First-principles data

1. Au3GeSb (space group P-1, #2), (010) surface, 12.4 Å film: MACE-MPA-0 (machine-learned potential) (remark: doubtful) surface energy 0.26 J/m2
2. Ge2Te3 (space group R-3m, #166), (11-20) surface, 10.1 Å film: LDA (remark: doubtful: it includes the strain energy of another functional's geometry) surface energy 0.48 J/m2
3. ScMn4P2 (space group P4_2/mnm, #136), (001) surface, 9.1 Å film: GGA-PBEsol (remark: doubtful) surface energy 2.98 J/m2
4. In3Se2S2 (space group C2/m, #12), (110) surface, 11.1 Å film: PET-OMat-S (machine-learned potential) surface energy 0.29 J/m2
5. Mg3Au2Zn2 (space group Cmmm, #65), (110) surface, 11.9 Å film: HSE06 (remark: doubtful: it includes the strain energy of another functional's geometry) surface energy 1.05 J/m2
6. Al2GaB3N6 (space group P31m), (10-10) surface, 4.3 Å film: MACE-MPA-0 (machine-learned potential) surface energy 1.14 J/m2
7. rutile VO2 (space group P42/mnm), (101) surface, 4.8 Å film: MACE-MPA-0 (machine-learned potential) surface energy 0.87 J/m2
8. TiVN (space group P3m1, #156), (11-20) surface, 7.2 Å film: PET-OMat-S (machine-learned potential) surface energy 2.70 J/m2